DFT results

tetragonal In1 Pd3 Y2 (P4/mmm, tetragonal) by hybrid DFT (HSE06) => lowest Γ-point phonon frequency excluding acoustic modes (imaginary reported as negative) 60.28 cm^-1
orthorhombic Cr4 Hf2 Mo1 Ta1 (Pmmm, orthorhombic) by DFT (PBEsol) => lowest Γ-point phonon frequency excluding acoustic modes (imaginary reported as negative) 69.56 cm^-1
Gd3Pt2In3 (P-62m) by SevenNet-0 (machine-learned potential) => lowest Γ-point phonon frequency excluding acoustic modes (imaginary reported as negative) 54.01 cm^-1
monoclinic Cu1 In1 Mg1 Te3 (Cm, monoclinic) by DFT (PBEsol) => lowest Γ-point phonon frequency excluding acoustic modes (imaginary reported as negative) 41.78 cm^-1